Relaxed structures from a DFT study of the reaction O-ZnMe* + H2O → O-Zn(OH)* + CH4 (co-reactant's ligand exchange; following O-H* + ZnMe2 → O-ZnMe* + CH4; the grafted Zn is bonded to one O and one OH of the surface) on hydroxylated bixbyite In2O3(111), with 3.4 bridging OH per nm²

They can include metastable forms and reference structures, such as a clean host or a free molecule. Learned potentials proposed many of the starting structures, and made any amorphous part.

A slab (CH14In48O78Zn), relaxed in r2SCAN+rVV10 with the first 49 atoms held:
142
Lattice="14.3236 0 0 -7.1618 12.4046 0 0 0 27.5" pbc="T T F"
H 4.276 0.312 6.001
H 11.913 3.546 6
H 5.291 8.563 6
H 0.086 6.326 6.257
H -1.729 9.163 6.256
H 1.632 9.319 6.257
O 4.125 0.157 6.938
O 12.12 3.493 6.937
O 5.232 8.755 6.94
O -0.043 6.332 7.211
O 1.694 9.202 7.21
O -1.659 9.272 7.21
O 3.449 5.996 7.622
O -3.696 6.416 7.621
O 0.241 12.394 7.621
O 8.838 3.029 7.812
O 5.363 3.233 7.812
O 7.277 6.14 7.812
O 10.528 0.13 7.859
O 2.008 3.218 7.858
O 8.942 9.052 7.859
In -1.904 5.331 8.169
In 3.492 8.091 8.17
In -1.595 11.385 8.169
In 3.666 1.933 8.328
In 7.031 1.986 8.265
In 10.812 2.209 8.328
In 9.084 5.096 8.264
In 5.364 5.319 8.264
In 7 8.26 8.328
In -0.003 8.269 8.389
In 1.7 5.216 8.525
In -3.497 8.32 8.525
In 1.79 11.269 8.525
In 0.347 2.245 8.673
In -5.394 10.978 8.673
In 5.04 11.583 8.672
O 1.87 0.644 8.817
O 12.826 1.298 8.816
O 6.782 10.46 8.818
O -0.257 4.351 9.133
O 3.517 10.007 9.134
O -3.268 10.448 9.133
O 5.279 0.783 9.196
O 11.002 4.181 9.196
O 5.198 7.437 9.195
O -1.653 7.294 9.305
O 1.667 7.327 9.305
O -0.021 10.185 9.306
O 7.325 2.226 10.34
O 5.448 4.94 10.329
O 8.724 5.185 10.339
O 10.543 1.833 10.549
O 3.47 2.351 10.526
O 7.452 8.204 10.521
O 1.942 4.89 10.686
O -3.901 8.275 10.693
O 1.952 11.654 10.704
O 0.299 2.03 10.839
O -5.55 11.138 10.832
O 5.263 11.648 10.841
In 2.047 0.869 11.173
In 5.385 1.31 11.187
In 12.552 1.352 11.151
In 10.497 4.033 11.21
In 5.567 7.078 11.213
In 6.894 10.179 11.166
In 0.003 4.149 11.305
In -3.578 10.335 11.312
In 3.577 10.331 11.313
In 7.159 4.117 11.366
In 0.265 10.48 11.441
In 8.771 1.183 11.533
In 3.812 4.231 11.464
In 1.782 6.933 11.453
In 8.905 6.976 11.463
In -2.061 7.387 11.459
O -0.29 6.26 11.772
O 1.858 9.033 11.777
O -1.594 9.538 11.789
O -1.925 3.402 11.924
O 5.196 9.045 11.958
O -3.27 12.392 11.955
O 6.85 0.052 12.083
O 10.84 5.916 12.133
O 3.76 6.435 12.128
O 5.595 3.039 12.386
O 8.885 3.257 12.394
O 6.998 6.017 12.372
O 1.618 0.97 13.314
O 12.684 0.974 13.272
O 7.255 10.456 13.267
O 0.272 3.963 13.476
O 3.31 4.089 13.464
O 9.03 7.464 13.464
O -3.879 10.183 13.475
O 3.556 10.676 13.451
O 9.054 0.739 13.644
O 1.487 7.008 13.805
O -1.859 7.62 13.792
O 0.361 10.266 13.901
In -0.337 6.042 13.958
In 2.106 9.111 13.95
In -1.79 9.676 13.968
In -1.675 3.076 14.088
In 5.38 9.472 14.139
In -3.744 12.337 14.113
In 7.116 0.075 14.199
In 7.143 12.36 14.239
In 3.493 6.084 14.33
In 10.654 6.335 14.331
In 10.961 0.18 14.418
In 7.276 6.291 14.447
In 1.874 2.934 14.464
In 8.945 2.947 14.479
In 5.186 3.197 14.453
In 8.75 9.283 14.453
O -1.993 5.069 14.78
O 3.788 8.172 14.77
O -1.859 11.61 14.786
O 7.002 2.13 14.897
O 8.944 5.037 14.883
O 5.453 5.254 14.888
O 3.655 1.843 15.029
O 10.894 2.301 14.956
O 6.917 8.29 15.029
O 5.546 11.387 15.299
O 0.017 1.956 15.395
O -5.462 11.394 15.401
O 2.164 4.8 15.685
O -4.083 8.127 15.681
H -0.121 1.967 16.348
O 3.113 11.857 16.34
H -5.433 11.499 16.358
H 2.297 4.793 16.637
H -4.188 8.004 16.628
H 9.763 0.055 16.886
Zn 4.865 11.294 17.089
H 6.037 10.023 18.924
C 5.457 10.946 18.886
H 6.092 11.755 19.254
H 4.612 10.85 19.569

A slab (CH16In48O79Zn), relaxed in r2SCAN+rVV10 with the first 49 atoms held:
145
Lattice="14.3236 0 0 -7.1618 12.4046 0 0 0 27.5" pbc="T T F"
H 4.276 0.312 6.001
H 11.913 3.546 6
H 5.291 8.563 6
H 0.086 6.326 6.257
H -1.729 9.163 6.256
H 1.632 9.319 6.257
O 4.125 0.157 6.938
O 12.12 3.493 6.937
O 5.232 8.755 6.94
O -0.043 6.332 7.211
O 1.694 9.202 7.21
O -1.659 9.272 7.21
O 3.449 5.996 7.622
O -3.696 6.416 7.621
O 0.241 12.394 7.621
O 8.838 3.029 7.812
O 5.363 3.233 7.812
O 7.277 6.14 7.812
O 10.528 0.13 7.859
O 2.008 3.218 7.858
O 8.942 9.052 7.859
In -1.904 5.331 8.169
In 3.492 8.091 8.17
In -1.595 11.385 8.169
In 3.666 1.933 8.328
In 7.031 1.986 8.265
In 10.812 2.209 8.328
In 9.084 5.096 8.264
In 5.364 5.319 8.264
In 7 8.26 8.328
In -0.003 8.269 8.389
In 1.7 5.216 8.525
In -3.497 8.32 8.525
In 1.79 11.269 8.525
In 0.347 2.245 8.673
In -5.394 10.978 8.673
In 5.04 11.583 8.672
O 1.87 0.644 8.817
O 12.826 1.298 8.816
O 6.782 10.46 8.818
O -0.257 4.351 9.133
O 3.517 10.007 9.134
O -3.268 10.448 9.133
O 5.279 0.783 9.196
O 11.002 4.181 9.196
O 5.198 7.437 9.195
O -1.653 7.294 9.305
O 1.667 7.327 9.305
O -0.021 10.185 9.306
O 7.329 2.237 10.333
O 5.455 4.939 10.327
O 8.726 5.186 10.34
O 10.545 1.832 10.549
O 3.471 2.354 10.523
O 7.453 8.204 10.521
O 1.942 4.892 10.686
O -3.906 8.272 10.689
O 1.957 11.648 10.711
O 0.3 2.032 10.839
O -5.554 11.142 10.834
O 5.258 11.645 10.846
In 12.552 1.351 11.146
In 2.049 0.871 11.169
In 5.383 1.318 11.181
In 10.499 4.033 11.209
In 5.572 7.075 11.209
In 6.892 10.179 11.162
In 0.004 4.153 11.306
In -3.582 10.334 11.308
In 3.572 10.322 11.325
In 7.163 4.118 11.368
In 8.769 1.181 11.526
In 3.814 4.234 11.459
In 1.788 6.939 11.46
In 8.907 6.976 11.464
In -2.059 7.388 11.457
In 0.267 10.476 11.453
O -0.285 6.263 11.777
O 1.872 9.028 11.794
O -1.607 9.534 11.768
O -1.924 3.398 11.926
O 5.201 9.042 11.954
O -3.269 12.393 11.952
O 6.851 0.075 12.063
O 10.844 5.915 12.132
O 3.767 6.426 12.12
O 5.598 3.042 12.386
O 8.889 3.253 12.395
O 7 6.017 12.376
O 1.624 0.977 13.31
O 12.689 0.972 13.269
O 7.249 10.454 13.271
O 0.276 3.966 13.478
O 3.318 4.083 13.46
O 9.034 7.461 13.466
O -3.882 10.184 13.47
O 3.568 10.655 13.486
O 9.061 0.731 13.645
O 1.5 7.005 13.817
O -1.856 7.623 13.792
O 0.329 10.3 13.792
In -0.33 6.048 13.962
In 2.077 9.109 14.003
In -1.788 9.683 13.953
In -1.67 3.077 14.088
In 5.396 9.45 14.127
In -3.74 12.339 14.11
In 7.103 0.079 14.176
In 7.156 12.364 14.224
In 3.514 6.068 14.319
In 10.662 6.335 14.329
In 10.969 0.177 14.401
In 1.879 2.938 14.465
In 8.951 2.943 14.477
In 5.193 3.189 14.453
In 7.285 6.287 14.452
In 8.762 9.28 14.457
O -1.987 5.068 14.781
O 3.847 8.122 14.763
O -1.865 11.615 14.791
O 7.01 2.123 14.896
O 8.954 5.032 14.891
O 5.473 5.236 14.898
O 3.656 1.842 15.032
O 10.901 2.288 14.966
O 6.938 8.291 15.046
O 5.56 11.401 15.308
O 0.018 1.956 15.394
O -5.459 11.399 15.396
O 2.179 4.791 15.689
O -4.074 8.124 15.682
H -0.113 1.978 16.349
H 2.846 8.937 16.333
O 2.052 9.501 16.256
H 2.375 10.435 16.395
H -5.415 11.512 16.352
O 3.141 11.925 16.406
H 2.324 4.77 16.639
H -4.174 8.002 16.63
H 9.858 0.2 16.923
Zn 5.037 11.453 17.102
C 5.417 11.286 18.976
H 6.452 11.535 19.215
H 5.243 10.255 19.291
H 4.763 11.932 19.564

A slab (CH16In48O79Zn), relaxed in r2SCAN+rVV10 with the first 49 atoms held:
145
Lattice="14.3236 0 0 -7.1618 12.4046 0 0 0 27.5" pbc="T T F"
H 4.276 0.312 6.001
H 11.913 3.546 6
H 5.291 8.563 6
H 0.086 6.326 6.257
H -1.729 9.163 6.256
H 1.632 9.319 6.257
O 4.125 0.157 6.938
O 12.12 3.493 6.937
O 5.232 8.755 6.94
O -0.043 6.332 7.211
O 1.694 9.202 7.21
O -1.659 9.272 7.21
O 3.449 5.996 7.622
O -3.696 6.416 7.621
O 0.241 12.394 7.621
O 8.838 3.029 7.812
O 5.363 3.233 7.812
O 7.277 6.14 7.812
O 10.528 0.13 7.859
O 2.008 3.218 7.858
O 8.942 9.052 7.859
In -1.904 5.331 8.169
In 3.492 8.091 8.17
In -1.595 11.385 8.169
In 3.666 1.933 8.328
In 7.031 1.986 8.265
In 10.812 2.209 8.328
In 9.084 5.096 8.264
In 5.364 5.319 8.264
In 7 8.26 8.328
In -0.003 8.269 8.389
In 1.7 5.216 8.525
In -3.497 8.32 8.525
In 1.79 11.269 8.525
In 0.347 2.245 8.673
In -5.394 10.978 8.673
In 5.04 11.583 8.672
O 1.87 0.644 8.817
O 12.826 1.298 8.816
O 6.782 10.46 8.818
O -0.257 4.351 9.133
O 3.517 10.007 9.134
O -3.268 10.448 9.133
O 5.279 0.783 9.196
O 11.002 4.181 9.196
O 5.198 7.437 9.195
O -1.653 7.294 9.305
O 1.667 7.327 9.305
O -0.021 10.185 9.306
O 7.327 2.225 10.343
O 5.447 4.942 10.331
O 8.721 5.185 10.342
O 10.54 1.832 10.548
O 3.474 2.351 10.524
O 7.453 8.197 10.517
O 1.942 4.892 10.687
O -3.903 8.276 10.695
O 1.95 11.653 10.704
O 0.3 2.032 10.838
O -5.546 11.142 10.828
O 5.265 11.644 10.841
In 2.049 0.87 11.171
In 5.389 1.309 11.188
In 12.545 1.353 11.152
In 10.495 4.033 11.211
In 5.566 7.07 11.21
In 6.901 10.176 11.15
In 0.001 4.147 11.308
In -3.579 10.336 11.314
In 3.573 10.332 11.304
In 7.161 4.113 11.372
In 0.264 10.481 11.439
In 8.775 1.18 11.545
In 3.811 4.228 11.466
In 1.778 6.934 11.454
In 8.903 6.978 11.47
In -2.063 7.388 11.461
O -0.291 6.26 11.776
O 1.855 9.031 11.777
O -1.593 9.536 11.787
O -1.928 3.409 11.924
O 5.199 9.041 11.948
O -3.266 12.392 11.956
O 6.855 0.055 12.089
O 10.826 5.923 12.136
O 3.757 6.441 12.137
O 5.592 3.042 12.388
O 8.888 3.252 12.402
O 6.992 6.015 12.378
O 7.285 10.436 13.245
O 1.624 0.971 13.308
O 12.673 0.982 13.261
O 3.548 10.661 13.437
O 0.272 3.964 13.478
O 3.305 4.084 13.464
O 9.003 7.467 13.48
O -3.873 10.178 13.474
O 9.063 0.728 13.662
O 1.486 7.013 13.814
O -1.866 7.617 13.795
O 0.354 10.264 13.9
In -0.342 6.037 13.96
In 2.099 9.118 13.951
In -1.787 9.676 13.968
In -1.679 3.062 14.093
In 5.393 9.514 14.09
In -3.74 12.338 14.115
In 7.12 0.077 14.207
In 7.146 12.365 14.215
In 3.479 6.071 14.327
In 10.646 6.331 14.334
In 10.967 0.152 14.466
In 1.868 2.931 14.474
In 8.954 2.938 14.49
In 5.185 3.198 14.457
In 7.272 6.292 14.453
In 8.755 9.29 14.464
O -2.001 5.061 14.773
O 3.787 8.171 14.799
O -1.857 11.613 14.787
O 7.002 2.134 14.894
O 8.939 5.035 14.891
O 5.445 5.262 14.896
O 3.653 1.844 15.031
O 10.894 2.281 14.98
O 6.893 8.3 15.085
O 5.574 11.385 15.23
O 0.016 1.955 15.388
O -5.454 11.39 15.393
O 2.163 4.803 15.685
O -4.091 8.122 15.684
H -0.137 1.919 16.34
H -5.444 11.51 16.349
O 3.11 11.644 16.306
H 4.304 8.663 16.353
H 2.285 4.801 16.638
H -4.167 8.013 16.636
H 5.791 8.727 16.698
H 2.6 12.21 16.893
O 4.929 9.067 17.015
Zn 4.937 11.197 17.104
H 12.839 0.641 18.726
H 6.837 11.714 18.741
C 5.771 11.957 18.695
H 5.316 11.565 19.607

A slab (CH16In48O79Zn), relaxed in r2SCAN+rVV10 with the first 49 atoms held:
145
Lattice="14.3236 0 0 -7.1618 12.4046 0 0 0 27.5" pbc="T T F"
H 4.276 0.312 6.001
H 11.913 3.546 6
H 5.291 8.563 6
H 0.086 6.326 6.257
H -1.729 9.163 6.256
H 1.632 9.319 6.257
O 4.125 0.157 6.938
O 12.12 3.493 6.937
O 5.232 8.755 6.94
O -0.043 6.332 7.211
O 1.694 9.202 7.21
O -1.659 9.272 7.21
O 3.449 5.996 7.622
O -3.696 6.416 7.621
O 0.241 12.394 7.621
O 8.838 3.029 7.812
O 5.363 3.233 7.812
O 7.277 6.14 7.812
O 10.528 0.13 7.859
O 2.008 3.218 7.858
O 8.942 9.052 7.859
In -1.904 5.331 8.169
In 3.492 8.091 8.17
In -1.595 11.385 8.169
In 3.666 1.933 8.328
In 7.031 1.986 8.265
In 10.812 2.209 8.328
In 9.084 5.096 8.264
In 5.364 5.319 8.264
In 7 8.26 8.328
In -0.003 8.269 8.389
In 1.7 5.216 8.525
In -3.497 8.32 8.525
In 1.79 11.269 8.525
In 0.347 2.245 8.673
In -5.394 10.978 8.673
In 5.04 11.583 8.672
O 1.87 0.644 8.817
O 12.826 1.298 8.816
O 6.782 10.46 8.818
O -0.257 4.351 9.133
O 3.517 10.007 9.134
O -3.268 10.448 9.133
O 5.279 0.783 9.196
O 11.002 4.181 9.196
O 5.198 7.437 9.195
O -1.653 7.294 9.305
O 1.667 7.327 9.305
O -0.021 10.185 9.306
O 7.331 2.214 10.344
O 5.452 4.945 10.325
O 8.721 5.184 10.336
O 3.475 2.347 10.521
O 7.449 8.204 10.523
O 10.541 1.829 10.555
O 1.945 4.886 10.683
O -3.907 8.269 10.687
O 1.95 11.653 10.713
O 0.301 2.031 10.838
O -5.555 11.142 10.832
O 5.26 11.649 10.846
In 12.551 1.356 11.143
In 2.055 0.87 11.166
In 5.404 1.294 11.197
In 10.496 4.03 11.208
In 5.568 7.075 11.211
In 6.892 10.179 11.162
In 0.006 4.148 11.303
In -3.586 10.331 11.306
In 3.574 10.335 11.313
In 7.159 4.111 11.363
In 1.786 6.927 11.446
In 3.818 4.224 11.458
In 8.902 6.973 11.461
In -2.063 7.386 11.453
In 0.262 10.491 11.459
In 8.768 1.177 11.561
O -0.288 6.259 11.767
O 1.87 9.029 11.762
O -1.6 9.536 11.77
O -1.923 3.403 11.925
O -3.264 12.386 11.947
O 5.19 9.046 11.959
O 6.865 0.059 12.145
O 10.837 5.913 12.13
O 3.762 6.436 12.127
O 5.582 3.047 12.367
O 8.888 3.264 12.394
O 6.997 6.012 12.372
O 1.632 0.973 13.305
O 12.703 0.982 13.269
O 7.247 10.456 13.265
O 0.278 3.965 13.477
O 3.312 4.092 13.459
O 9.025 7.464 13.462
O -3.891 10.176 13.457
O 3.555 10.676 13.48
O 9.088 0.751 13.662
O 1.494 6.986 13.797
O -1.869 7.618 13.78
In -0.341 6.046 13.949
In 2.099 9.082 13.922
In -1.796 9.676 13.945
O 0.352 10.217 13.872
In -1.663 3.09 14.086
In 5.38 9.459 14.131
In -3.726 12.336 14.106
In 7.165 12.362 14.221
In 7.149 0.076 14.312
In 3.497 6.08 14.329
In 10.654 6.338 14.326
In 10.994 0.201 14.392
In 5.193 3.207 14.44
In 7.278 6.291 14.447
In 8.752 9.283 14.448
In 1.885 2.935 14.462
In 8.954 2.961 14.478
O -1.987 5.078 14.787
O 3.779 8.174 14.781
O -1.872 11.587 14.791
O 7.007 2.185 14.858
O 8.953 5.05 14.898
O 5.452 5.266 14.89
O 3.664 1.844 15.023
O 10.914 2.326 14.973
O 6.918 8.294 15.036
O 5.559 11.388 15.292
O 0.033 1.953 15.393
O -5.457 11.394 15.393
O 2.174 4.796 15.693
O -4.083 8.132 15.683
H -0.086 1.975 16.349
H -5.412 11.502 16.349
O 0.722 11.999 16.383
H 1.727 11.986 16.505
O 3.272 12.256 16.511
H 2.351 4.765 16.638
H -4.227 7.986 16.623
H 0.354 11.171 16.704
H 10.437 0.755 16.853
Zn 5.028 11.306 17.086
C 5.379 10.842 18.914
H 6.277 10.231 19.014
H 4.536 10.276 19.314
H 5.5 11.736 19.529

A slab (CH16In48O79Zn), relaxed in r2SCAN+rVV10 with the first 49 atoms held:
145
Lattice="14.3236 0 0 -7.1618 12.4046 0 0 0 27.5" pbc="T T F"
H 4.276 0.312 6.001
H 11.913 3.546 6
H 5.291 8.563 6
H 0.086 6.326 6.257
H -1.729 9.163 6.256
H 1.632 9.319 6.257
O 4.125 0.157 6.938
O 12.12 3.493 6.937
O 5.232 8.755 6.94
O -0.043 6.332 7.211
O 1.694 9.202 7.21
O -1.659 9.272 7.21
O 3.449 5.996 7.622
O -3.696 6.416 7.621
O 0.241 12.394 7.621
O 8.838 3.029 7.812
O 5.363 3.233 7.812
O 7.277 6.14 7.812
O 10.528 0.13 7.859
O 2.008 3.218 7.858
O 8.942 9.052 7.859
In -1.904 5.331 8.169
In 3.492 8.091 8.17
In -1.595 11.385 8.169
In 3.666 1.933 8.328
In 7.031 1.986 8.265
In 10.812 2.209 8.328
In 9.084 5.096 8.264
In 5.364 5.319 8.264
In 7 8.26 8.328
In -0.003 8.269 8.389
In 1.7 5.216 8.525
In -3.497 8.32 8.525
In 1.79 11.269 8.525
In 0.347 2.245 8.673
In -5.394 10.978 8.673
In 5.04 11.583 8.672
O 1.87 0.644 8.817
O 12.826 1.298 8.816
O 6.782 10.46 8.818
O -0.257 4.351 9.133
O 3.517 10.007 9.134
O -3.268 10.448 9.133
O 5.279 0.783 9.196
O 11.002 4.181 9.196
O 5.198 7.437 9.195
O -1.653 7.294 9.305
O 1.667 7.327 9.305
O -0.021 10.185 9.306
O 7.329 2.237 10.333
O 5.455 4.94 10.327
O 8.726 5.186 10.34
O 10.544 1.832 10.549
O 3.471 2.355 10.523
O 7.454 8.204 10.52
O 1.942 4.893 10.686
O -3.906 8.272 10.689
O 1.957 11.648 10.711
O 0.3 2.032 10.839
O -5.554 11.141 10.834
O 5.258 11.646 10.846
In 12.551 1.352 11.145
In 2.049 0.87 11.169
In 5.382 1.318 11.181
In 10.498 4.033 11.209
In 5.571 7.075 11.209
In 6.892 10.179 11.162
In 0.004 4.153 11.306
In -3.582 10.334 11.308
In 3.573 10.322 11.325
In 7.162 4.118 11.368
In 8.768 1.181 11.526
In 3.814 4.234 11.459
In 1.788 6.939 11.46
In 8.907 6.976 11.464
In -2.059 7.388 11.457
In 0.267 10.476 11.452
O -0.285 6.263 11.777
O 1.873 9.029 11.795
O -1.606 9.534 11.768
O -1.924 3.399 11.925
O 5.201 9.042 11.954
O -3.269 12.393 11.952
O 6.851 0.076 12.063
O 10.843 5.915 12.132
O 3.766 6.425 12.12
O 5.597 3.043 12.386
O 8.889 3.252 12.395
O 6.999 6.017 12.376
O 1.624 0.976 13.308
O 12.69 0.974 13.268
O 7.248 10.454 13.271
O 0.276 3.965 13.478
O 3.317 4.083 13.46
O 9.034 7.462 13.467
O -3.881 10.183 13.468
O 3.57 10.656 13.486
O 9.06 0.73 13.646
O 1.499 7.006 13.817
O -1.856 7.623 13.791
O 0.329 10.299 13.793
In -0.33 6.048 13.961
In 2.078 9.11 14.004
In -1.787 9.683 13.951
In -1.671 3.078 14.087
In 5.396 9.45 14.129
In -3.74 12.339 14.109
In 7.102 0.08 14.175
In 7.156 12.364 14.222
In 3.513 6.067 14.319
In 10.662 6.335 14.328
In 10.969 0.178 14.398
In 1.879 2.938 14.465
In 8.951 2.944 14.477
In 5.192 3.189 14.453
In 7.284 6.288 14.452
In 8.763 9.281 14.458
O -1.987 5.068 14.781
O 3.848 8.121 14.761
O -1.865 11.614 14.791
O 7.01 2.124 14.895
O 8.954 5.033 14.891
O 5.472 5.236 14.897
O 3.656 1.841 15.032
O 10.901 2.289 14.964
O 6.938 8.292 15.047
O 5.561 11.404 15.308
O 0.021 1.956 15.395
O -5.456 11.397 15.395
O 2.179 4.79 15.689
O -4.075 8.124 15.682
H 2.855 8.949 16.335
O 2.063 9.515 16.255
H -0.103 1.975 16.35
H 2.391 10.449 16.392
H -5.409 11.509 16.351
O 3.148 11.937 16.41
H 2.323 4.772 16.639
H -4.175 8.004 16.631
H 9.851 0.209 16.919
Zn 5.058 11.532 17.104
C 5.478 11.521 18.979
H 6.415 11.006 19.19
H 12.719 0.137 19.36
H 4.682 11.022 19.535

A slab (CH14In48O78Zn), relaxed in r2SCAN+rVV10 with the first 49 atoms held:
142
Lattice="14.3236 0 0 -7.1618 12.4046 0 0 0 27.5" pbc="T T F"
H 4.276 0.312 6.001
H 11.913 3.546 6
H 5.291 8.563 6
H 0.086 6.326 6.257
H -1.729 9.163 6.256
H 1.632 9.319 6.257
O 4.125 0.157 6.938
O 12.12 3.493 6.937
O 5.232 8.755 6.94
O -0.043 6.332 7.211
O 1.694 9.202 7.21
O -1.659 9.272 7.21
O 3.449 5.996 7.622
O -3.696 6.416 7.621
O 0.241 12.394 7.621
O 8.838 3.029 7.812
O 5.363 3.233 7.812
O 7.277 6.14 7.812
O 10.528 0.13 7.859
O 2.008 3.218 7.858
O 8.942 9.052 7.859
In -1.904 5.331 8.169
In 3.492 8.091 8.17
In -1.595 11.385 8.169
In 3.666 1.933 8.328
In 7.031 1.986 8.265
In 10.812 2.209 8.328
In 9.084 5.096 8.264
In 5.364 5.319 8.264
In 7 8.26 8.328
In -0.003 8.269 8.389
In 1.7 5.216 8.525
In -3.497 8.32 8.525
In 1.79 11.269 8.525
In 0.347 2.245 8.673
In -5.394 10.978 8.673
In 5.04 11.583 8.672
O 1.87 0.644 8.817
O 12.826 1.298 8.816
O 6.782 10.46 8.818
O -0.257 4.351 9.133
O 3.517 10.007 9.134
O -3.268 10.448 9.133
O 5.279 0.783 9.196
O 11.002 4.181 9.196
O 5.198 7.437 9.195
O -1.653 7.294 9.305
O 1.667 7.327 9.305
O -0.021 10.185 9.306
O 7.325 2.226 10.34
O 5.448 4.94 10.329
O 8.723 5.184 10.339
O 10.543 1.831 10.55
O 3.472 2.351 10.526
O 7.454 8.204 10.519
O 1.941 4.891 10.686
O -3.9 8.275 10.693
O 1.953 11.653 10.705
O 0.3 2.032 10.838
O -5.55 11.14 10.833
O 5.264 11.647 10.842
In 2.047 0.869 11.173
In 5.386 1.31 11.187
In 12.55 1.352 11.151
In 10.496 4.032 11.209
In 5.567 7.077 11.212
In 6.895 10.178 11.165
In 0.002 4.149 11.305
In -3.579 10.335 11.313
In 3.578 10.331 11.312
In 7.159 4.116 11.368
In 0.266 10.48 11.439
In 8.77 1.182 11.535
In 3.812 4.231 11.465
In 1.781 6.933 11.455
In 8.905 6.976 11.463
In -2.061 7.388 11.46
O -0.29 6.26 11.773
O 1.859 9.034 11.777
O -1.592 9.539 11.787
O -1.926 3.402 11.922
O 5.197 9.044 11.956
O -3.269 12.392 11.956
O 6.851 0.053 12.084
O 10.838 5.916 12.131
O 3.759 6.435 12.128
O 5.594 3.04 12.387
O 8.885 3.256 12.395
O 6.996 6.015 12.372
O 1.618 0.97 13.313
O 12.683 0.976 13.272
O 7.256 10.457 13.265
O 0.272 3.964 13.476
O 3.31 4.09 13.465
O 9.029 7.465 13.464
O -3.877 10.181 13.473
O 3.557 10.675 13.451
O 9.054 0.739 13.649
O 1.488 7.006 13.804
O -1.861 7.62 13.792
O 0.362 10.265 13.903
In -0.338 6.042 13.958
In 2.107 9.11 13.95
In -1.786 9.677 13.967
In -1.676 3.075 14.087
In 5.382 9.471 14.135
In -3.743 12.337 14.113
In 7.115 0.078 14.201
In 7.142 12.36 14.236
In 3.493 6.084 14.332
In 10.653 6.335 14.33
In 10.962 0.179 14.424
In 7.274 6.293 14.448
In 1.873 2.935 14.465
In 8.946 2.949 14.481
In 5.184 3.198 14.454
In 8.752 9.283 14.453
O -1.994 5.068 14.779
O 3.789 8.172 14.771
O -1.858 11.613 14.787
O 7.002 2.132 14.898
O 8.942 5.039 14.89
O 5.453 5.253 14.892
O 3.653 1.842 15.03
O 10.893 2.301 14.959
O 6.918 8.292 15.031
O 5.546 11.387 15.296
O 0.018 1.958 15.395
O -5.459 11.392 15.397
O 2.164 4.801 15.685
O -4.085 8.125 15.683
H -0.118 1.97 16.348
O 3.117 11.843 16.342
H -5.424 11.496 16.355
H 2.296 4.795 16.637
H -4.203 7.994 16.628
H 9.764 0.031 16.899
Zn 4.857 11.235 17.079
H 6.402 10.247 18.818
C 5.445 10.771 18.851
H 4.718 10.115 19.333
H 5.561 11.657 19.478

A slab (H12In48O79Zn), relaxed in r2SCAN+rVV10 with the first 49 atoms held:
140
Lattice="14.3236 0 0 -7.1618 12.4046 0 0 0 27.5" pbc="T T F"
H 4.276 0.312 6.001
H 11.913 3.546 6
H 5.291 8.563 6
H 0.086 6.326 6.257
H -1.729 9.163 6.256
H 1.632 9.319 6.257
O 4.125 0.157 6.938
O 12.12 3.493 6.937
O 5.232 8.755 6.94
O -0.043 6.332 7.211
O 1.694 9.202 7.21
O -1.659 9.272 7.21
O 3.449 5.996 7.622
O -3.696 6.416 7.621
O 0.241 12.394 7.621
O 8.838 3.029 7.812
O 5.363 3.233 7.812
O 7.277 6.14 7.812
O 10.528 0.13 7.859
O 2.008 3.218 7.858
O 8.942 9.052 7.859
In -1.904 5.331 8.169
In 3.492 8.091 8.17
In -1.595 11.385 8.169
In 3.666 1.933 8.328
In 7.031 1.986 8.265
In 10.812 2.209 8.328
In 9.084 5.096 8.264
In 5.364 5.319 8.264
In 7 8.26 8.328
In -0.003 8.269 8.389
In 1.7 5.216 8.525
In -3.497 8.32 8.525
In 1.79 11.269 8.525
In 0.347 2.245 8.673
In -5.394 10.978 8.673
In 5.04 11.583 8.672
O 1.87 0.644 8.817
O 12.826 1.298 8.816
O 6.782 10.46 8.818
O -0.257 4.351 9.133
O 3.517 10.007 9.134
O -3.268 10.448 9.133
O 5.279 0.783 9.196
O 11.002 4.181 9.196
O 5.198 7.437 9.195
O -1.653 7.294 9.305
O 1.667 7.327 9.305
O -0.021 10.185 9.306
O 7.324 2.228 10.339
O 5.448 4.94 10.328
O 8.723 5.186 10.339
O 10.543 1.831 10.55
O 3.472 2.352 10.525
O 7.453 8.205 10.521
O 1.941 4.89 10.685
O -3.901 8.275 10.693
O 1.954 11.653 10.706
O 0.299 2.031 10.838
O -5.55 11.14 10.833
O 5.264 11.647 10.842
In 2.047 0.87 11.173
In 5.385 1.311 11.187
In 12.551 1.351 11.151
In 10.497 4.032 11.21
In 5.567 7.077 11.212
In 6.895 10.179 11.166
In 0.002 4.149 11.306
In -3.579 10.335 11.313
In 3.577 10.332 11.313
In 7.158 4.118 11.367
In 0.266 10.481 11.44
In 8.769 1.183 11.532
In 3.812 4.231 11.465
In 1.782 6.933 11.454
In 8.905 6.977 11.464
In -2.06 7.387 11.46
O -0.29 6.259 11.773
O 1.86 9.035 11.777
O -1.593 9.539 11.787
O -1.926 3.398 11.924
O 5.197 9.045 11.957
O -3.269 12.392 11.954
O 6.849 0.053 12.083
O 10.839 5.915 12.131
O 3.76 6.436 12.127
O 5.594 3.041 12.387
O 8.884 3.258 12.393
O 6.997 6.017 12.373
O 1.619 0.973 13.312
O 12.685 0.97 13.274
O 7.254 10.458 13.268
O 0.272 3.963 13.476
O 3.31 4.089 13.464
O 9.03 7.466 13.464
O -3.878 10.183 13.473
O 3.559 10.677 13.456
O 9.052 0.74 13.642
O 1.488 7.006 13.803
O -1.86 7.62 13.791
In 2.105 9.108 13.949
O 0.363 10.266 13.901
In -0.336 6.042 13.96
In -1.788 9.677 13.968
In -1.673 3.076 14.089
In 5.383 9.465 14.135
In -3.742 12.339 14.112
In 7.116 0.077 14.201
In 7.147 12.361 14.238
In 3.493 6.082 14.331
In 10.654 6.335 14.33
In 10.958 0.185 14.411
In 7.275 6.292 14.449
In 1.874 2.936 14.467
In 8.943 2.951 14.478
In 5.185 3.198 14.455
In 8.754 9.284 14.454
O -1.993 5.07 14.778
O 3.789 8.17 14.763
O -1.858 11.612 14.784
O 7.002 2.132 14.895
O 10.892 2.305 14.949
O 8.943 5.04 14.888
O 5.453 5.254 14.89
O 3.654 1.842 15.028
O 6.921 8.292 15.034
O 5.555 11.372 15.302
O 0.013 1.954 15.395
O -5.458 11.398 15.398
O 2.161 4.801 15.682
O -4.08 8.128 15.679
H -0.122 1.966 16.349
H -5.418 11.512 16.354
O 3.112 11.91 16.352
H 2.279 4.801 16.636
H -4.177 8.007 16.628
H 9.808 0.142 16.902
Zn 4.851 11.316 17.057
O 5.249 11.132 18.793
H 6.015 10.574 18.941
